First-principles data

Formula & System & Method & Remark & log10(r$_{net}$ / s⁻¹) per site at 150 °C, competing reactions neglected & log10(r$_{net}$ / s⁻¹) per site at 250 °C, competing reactions neglected & log10(r$_{net}$ / s⁻¹) per site at 350 °C, competing reactions neglected \\
\hline
amorphous SiO$_2$ with 4.1 OH/nm² & reaction O-H* + Ta(NMe2)5 → O-Ta(NMe2)4* + HNMe2 (Ta(NMe2)5 = pentakis(dimethylamido)tantalum) at a full inhibitor layer of bis(dimethylamino)dimethylsilane (bound by SiMe2(NMe2)2 + H* → SiC4H12N* + C2H7N; 2.1 per nm²), less one molecule per cell,, 1.45 nm² periodic slab, gas held at 10 Pa & transition-state theory on ωB97M-V//r²SCAN+rVV10 & not checked against measurements; one patch of a glass that a learned potential made; the reference layer relaxed to a lower form; the slab has a lower form; with estimated vibrations & 3.8 & 3.0 & 2.3 \\